Simulation summary

Calculations on I4/mmm Sr4As2O(001) on F-43m AlAs(110) with r²SCAN+rVV10 with HSE06 band edges yield a valence offset (film less substrate) of 1.00 eV and a conduction offset (film less substrate) of 0.77 eV. With r²SCAN+rVV10 with HSE06 band edges, we obtain for a film of cubic antiperovskite K3AuO (110) on rhombohedral Ba3W2O9 (01-12) a valence offset (film less substrate) of 3.15 eV and a conduction offset (film less substrate) of -0.37 eV. With HSE06, we obtain for a film of chalcopyrite MgGeP2 (110) on tetragonal AgGaS2 (110), fit 2 (remark: this method missed its lab check) a valence offset (film less substrate) of 0.56 eV and a conduction offset (film less substrate) of 0.37 eV. Calculations on F-43m AlSb(110) on I-42d AgInSe2(110), fit 4 with r²SCAN+rVV10 with HSE06 band edges (remark: this method missed its lab check) yield a valence offset (film less substrate) of 0.81 eV and a conduction offset (film less substrate) of 1.48 eV.